First-principles data

| formula | symmetry | case | method | remark | N(E) within ~0.2 eV of EF [states/eV per atom] |
|---|---|---|---|---|---|
| GaRhSr2 | R3m | (11-20)-oriented surface, 6.4 Å thin film | r²SCAN | - | 0.777 |
| PdRuTi4 | P4/mmm | (110)-oriented surface, 4.3 Å thin film | GGA-PBEsol | - | 1.298 |
| VTi2Si2Ge | Cmmm | (100)-oriented surface, 10.6 Å thin film | HSE | - | 0.418 |
| V4Rh | C2/m | (001) surface, 15.7 Å film | HISS | - | 0.580 |
| Hf2GeN | P6_3/mmc | (11-20)-oriented surface, 8.0 Å thin film | r²SCAN | - | 0.414 |
| RuPt2Ni2Al5 | P4mm | (110) surface, 8.5 Å film | HSEsol+SOC | - | 0.329 |
| Sn2Pd6Sc | P-62m | (10-10)-oriented surface, 6.5 Å thin film | GGA-PBEsol | doubtful | 0.367 |
| Y3Cu2Zn4 | C2/m | (001) surface, 7.6 Å film | GGA-PBEsol | - | 0.959 |